Computed values

BGa2N3 (Imm2, no. 44), under an applied pressure of 10 GPa by WC -> lowest optical phonon at the zone centre (negative if imaginary) 183.5 cm⁻¹
BiFeO6SrZr (R3, no. 146) by PET-OMat-S (machine-learned potential) (remark: not the ground state) -> lowest optical phonon at the zone centre (negative if imaginary) 95.68 cm⁻¹